First-principles data

We ran PBEsol+DMFT on copper at the iridium position in Mn₂IrCo₂PtAl₂ [P4̄m2] (1 of 4 replaced) and found that its largest long-lived d-shell local moment in the paramagnetic state is 3.542 μB and its largest unscreened (instantaneous) d-shell local moment is 3.700 μB.